According to MACE-MPA-0+D3(BJ) (machine-learned potential), Cs2NpCl6 (cesium neptunium chloride) [Fm-3m, cubic] has a G_Hill of 6.09 GPa, a Hill-averaged Young's modulus of 15.24 GPa, a stiffness matrix element C11 of 16.33 GPa, a stiffness matrix element C12 of 7.16 GPa, a stiffness matrix element C44 of 7.36 GPa and a VRH Poisson's ratio of 0.251.
According to r²SCAN, intermetallic WMo11 [Immm, orthorhombic] has a distance from W to its farthest first-shell neighbor of 2.735 Å.
At the HSE level, intermetallic MnCoAl2 [P4/mmm, tetragonal] (remark: doubtful) shows a V/N of 14 Å³ per atom.
At the PBEsol+DMFT level, ordered Ta1.5Nb1.5W2Mo2 [Cmmm, orthorhombic] shows a largest paramagnetic-state d-shell local moment at long times of 0.084 μ_B, a largest equal-time local magnetic moment of any d shell of 1.740 μ_B and a quasiparticle mass enhancement of 1.048.